DFT results

ωB97M-V//ωB97X-D3(BJ) gives gaseous ZnCl(OtBu) (name: (tert-butoxo)chlorozinc) a Zn 4s character of the added electron's orbital in the geometry-optimised anion of 57 %, a Cl 3p character of the added electron's orbital in the geometry-optimised anion of 11 %, an O 2p character of the added electron's orbital in the geometry-optimised anion of 6 %, a portion of the geometry-optimised anion's extra-electron orbital falling outside the shells occupied in the free atoms of 21 % and a root-mean-square (RMS) radius of the orbital occupied by the extra electron in the geometry-optimized anion of 2.0 Å.
rev-vdW-DF2 predicts that gaseous Sr(C9H23N3)(C2H12B2N)2 (C9H23N3 has SMILES CN(C)CCN(C)CCN(C)C, C2H12B2N has SMILES [BH3-][N+]([BH3-])(C)C) (from the crystal with space group P21/c, 4 formula units per primitive cell, hypothetical packing copied from the Ba analogue) has a permanent dipole moment of 6.84 D, a mean Sr–N bond distance of 2.841 Å and a mean Sr–B bond distance of 2.969 Å.
PBEsol predicts that the Sr2TiO4 member of the Ruddlesden-Popper homologous series ((001) film at +2% biaxial strain, space group Fmm2, the ideal Ruddlesden-Popper cell's axes a ≤ b) (remark: not checked against measurements) has a lattice parameter a of 3.949 Å, a b of 3.949 Å, a c lattice parameter of 12.335 Å, a cell volume divided by the number of formula units of 96.20 Å3 and an average bond angle at the anions bridging octahedra of 178.4 degrees.
B2GP-PLYP-D3(BJ)//ωB97X-D3(BJ) predicts that the gas-phase ion-pair formation e⁻ + AgCl(CNMe) → AgCl⁻ + CNMe⁺ + e⁻ (CNMe: methyl isocyanide) (remark: not checked against measurements) has a thermodynamic threshold energy at 0 K of 11.49 eV.
optB88-vdW//PBE0-D3(BJ) gives the gas-phase reaction Al(CH2CHCH2)I2 → AlI + CH2CHCH2I (remark: not checked against measurements) a reaction enthalpy at 298 K of 225.6 kJ mol⁻¹.
r²SCAN+rVV10 gives the reaction O-H* + WCl5 → O-WCl4* + HCl at a full inhibitor layer of (dimethylamino)trimethylsilane (bound by SiMe3(NMe2) + H* → SiC3H9* + C2H7N; 2.8 per nm²), less one molecule per cell, on non-crystalline SiO2 with 4.1 surface OH groups per square nanometer (cell footprint 1.45 nm²) (remark: not checked against measurements; from a constrained structure, not a true saddle; one patch of a glass that a learned potential made; the slab has a lower form) a transition-state energy referenced to the reactants at infinite separation of -0.20 eV, a ΔE‡ (from the adsorbed state) of 0.67 eV and a shift of the transition-state energy by the inhibitor, inhibited less uninhibited surface, each at its best site of 0.35 eV.
rev-vdW-DF2//r²SCAN+rVV10 gives bis(cyclopentadienyl)dimethylhafnium adsorbed on a full inhibitor layer of trimethoxy(propyl)silane (bound by Si(nPr)(OMe)3 + H* → SiC5H13O2* + CH4O; 2.5 per nm²) on amorphous HfO2 with 6.7 OH per nm² (1.19 nm² cell) (remark: not checked against measurements; one patch of a glass that a learned potential made) an energy of molecular adsorption, with negative values meaning bound of -0.60 eV.
optB88-vdW//rev-vdW-DF2 predicts that the cyclo-C(CH2CH3)(SiH3)CHCHCHCH adsorption structure on CoSi2(110) with Co/Si surface termination (remark: the same calculation in rev-vdW-DF2 missed its lab check) has an adsorption energy (negative values indicate binding) of -1.40 eV and a formation energy referenced to gas-phase CH4, SiH4 and H2 of 5.79 eV.
rev-vdW-DF2 gives SiOH* → OH* + Si* on Mo(321) (remark: this method missed its lab check) a transition-state energy relative to the adsorbed reactant of 0.11 eV.
ωB97M-V//PBE0-D3(BJ) predicts that the gas-phase reaction Pt(CO)3(PMe3) → Pt(CO)3 + PMe3 (remark: not checked against measurements) has a bond strength as the dissociation enthalpy at T = 298 K of 106.9 kJ mol⁻¹, a Gibbs energy change on reaction at 298 K and 1 bar of 58 kJ mol⁻¹, a Gibbs energy change on reaction at 500 K and 1 bar of 22 kJ mol⁻¹ and a Gibbs energy change on reaction at 700 K and 1 bar of -14 kJ mol⁻¹.
HSE06 on r²SCAN geometries predicts that an In atom (bonded to 6 O; 3.87 Å from the defect) at an O vacancy holding one H (charge +1; as H on metal; the missing O was bonded to 2 In and 1 Zn; nearest metals In at 2.1 Å, In at 2.1 Å, Zn at 2.2 Å, In at 3.2 Å and Zn at 3.2 Å) in amorphous indium gallium zinc oxide with an atomic ratio of In:Ga:Zn = 5:1:3 (remark: such values missed their lab check, which had only other elements; a learned potential made the glass) has a ¹¹⁵In quadrupolar coupling constant C_Q of 175 MHz.
LAK on r²SCAN geometries predicts that a Ga atom (bonded to 4 O at 1.81 to 1.90 Å) in melt-quenched amorphous InGaZnO4 (quench rate 270 K/ps) (no defects, quench #6) (remark: such values missed their lab check; a learned potential made the glass) has a ⁷¹Ga quadrupole coupling constant (C_Q) of -12.3 MHz.
r²SCAN+rVV10 gives the reaction Hf-N + HF → Hf-F + H-N of one molecule with one Hf-N bond in amorphous phase of Hf2Si2O5N2 (at one 2.33 Å bond picked for a low transition state, with the attacked Hf bonded to 3 N and 2 O, and the leaving N to 2 Si and 2 Hf at angles of 85°, 87° and 141° to the bond, before the molecule comes) (remark: a learned potential made the glass) a net Bader charge of the hafnium atom under attack of 2.46 e and a Bader charge of the leaving nitrogen of -2.18 e.
LAK ΔSCF on r²SCAN geometries predicts that an O atom (bonded to 4 Hf at 2.09 to 2.58 Å; 2.4 Å from the defect's centre; 4.0 Å into the amorphous HfO2 from the electrode's outer plane) at an O vacancy (4.5 Å into the amorphous HfO2 from the electrode's outer plane) in a stack of amorphous layers of HfO2 and SiO2 between TiN(001) contacts with 1.7 × 10¹⁴ cm⁻² of additional oxygen (remark: atoms' shifts narrowly missed their lab check; one small model of the interface; a lower structure may be missing) has a ΔBE (O 1s, same atom, with defect minus without) of -0.08 eV.
ωB97M-V//r²SCAN+rVV10 gives the reaction Ga* + 3 F* + Hhfac(g) → Ga vacancy + GaF2(hfac)(g) + HF(g) at a top Ga atom (originally bonded to 5 F) on amorphous-phase GaF3 (simulation cell with a 1.39 nm² cross-section parallel to the surface) (remark: r2SCAN+rVV10 missed its lab check on which materials etch; one site of one small amorphous model) an overall ΔE per removed atom of 2.14 eV.
r²SCAN+rVV10 gives wurtzite GaN with Dy on 8.33% of the cation sites (stress-free, one quasi-random Ga44Dy4N48 cell) a mean in-plane Born effective charge of Ga (plane normal to c) of 2.66 e, a mean Born effective charge of gallium parallel to the c axis of 2.78 e, a mean in-plane Born effective charge of Dy (plane normal to c) of 3.08 e, a mean Born effective charge of dysprosium parallel to the c axis of 3.39 e, a mean in-plane Born effective charge of N (plane normal to c) of -2.69 e and a mean Born effective charge of nitrogen parallel to the c axis of -2.83 e.